Simulation summary

compound, space group, case, theory, result
layered Li2MnO3, C2/m, -1.6% uniaxial strain along [010], DFT (LDA), longest O bond length in the first coordination shell 2.118 Å; average transverse strain 0.326 %
YScAl2O6, P21/c, pressurized to 7.5 GPa, DFT (PBEsol), longest O bond length in the first coordination shell 1.862 Å; relative volume variation -4.586 %
Sr2PdO3, Immm, -1.5% biaxial strain in the (100) plane, DFT (PBE), longest O bond length in the first coordination shell 2.049 Å; out-of-plane strain normal to (100) 1.028 %
Hf3Zr3O2, C2, -, DFT (PBEsol), longest O bond length in the first coordination shell 2.262 Å
NbMoO5, Amm2, +2% isotropic strain within the (010) plane, DFT (PBEsol), longest O bond length in the first coordination shell 2.077 Å; out-of-plane strain normal to (010) -1.230 %
HfTiZr2O8, P-1, +3% isotropic strain within the (001) plane, DFT (r2SCAN), longest O bond length in the first coordination shell 2.153 Å; out-of-plane strain normal to (001) -2.277 %
GeSiN2O, Cc, +0.5% isotropic strain within the (001) plane, DFT (PBEsol), longest O bond length in the first coordination shell 1.771 Å; out-of-plane strain normal to (001) -0.155 %
ScAlO3, C2/m, -3% uniaxial strain along [010], DFT (PBE), longest O bond length in the first coordination shell 2.309 Å; average transverse strain 0.569 %
monoclinic NaOH, P21/m, -1.6% uniaxial strain along [001], DFT (PBE), longest O bond length in the first coordination shell 0.973 Å
TiWO5, Pmn21, -0.8% isotropic strain within the (001) plane, DFT (PBE), longest O bond length in the first coordination shell 2.020 Å; out-of-plane strain normal to (001) 0.679 %
ZrGeSi2O8, C2/m, pressurized to 4 GPa, DFT (r2SCAN), longest O bond length in the first coordination shell 2.035 Å; relative volume variation -1.444 %
titanium orthosilicate, Cmmm, -1% isotropic strain within the (001) plane, DFT (PBE), longest O bond length in the first coordination shell 1.994 Å; out-of-plane strain normal to (001) 0.592 %
WMoO6, P21/m, -1.5% isotropic strain within the (001) plane, DFT (PBEsol), longest O bond length in the first coordination shell 1.896 Å; out-of-plane strain normal to (001) 1.262 %
MgCdZnO3, Imm2, +1.5% [100] uniaxial strain, DFT (PBE), longest O bond length in the first coordination shell 2.223 Å; average transverse strain -0.543 %
Na2H2OS, Pm, +1.6% uniaxial strain along [001], DFT (LDA), longest O bond length in the first coordination shell 0.979 Å; average transverse strain -0.557 %
HfNbIr2O8, C2/m, +2% [001] uniaxial strain, DFT (PBE), longest O bond length in the first coordination shell 2.109 Å; average transverse strain -0.855 %
SnSiO4, Cmmm, +1.6% biaxial strain in the (001) plane, DFT (PBEsol), longest O bond length in the first coordination shell 2.308 Å; out-of-plane strain normal to (001) -1.005 %
R-manganese dioxide, -, +1.5% isotropic strain within the (001) plane, DFT (PBE), longest O bond length in the first coordination shell 1.932 Å; out-of-plane strain normal to (001) -2.072 %
HfTiO2S2, Cmmm, pressurized to 8 GPa, DFT (PBEsol), longest O bond length in the first coordination shell 2.075 Å; relative volume variation -4.729 %
TaWO5, Amm2, +4.5% isotropic strain within the (100) plane, DFT (PBEsol), longest O bond length in the first coordination shell 2.131 Å; out-of-plane strain normal to (100) -1.131 %
sodium ferrate(V), Pmn21, +0.8% isotropic strain within the (001) plane, DFT (LDA), longest O bond length in the first coordination shell 1.736 Å; out-of-plane strain normal to (001) -0.655 %
TaVO5, Cmcm, -, DFT (r2SCAN), longest O bond length in the first coordination shell 1.954 Å
monoclinic HfO2, P21/c, +0.5% biaxial strain in the (010) plane, DFT (PBEsol), longest O bond length in the first coordination shell 2.241 Å; out-of-plane strain normal to (010) -0.399 %
Mg2PtO4, Imma, -, DFT (LDA), longest O bond length in the first coordination shell 2.094 Å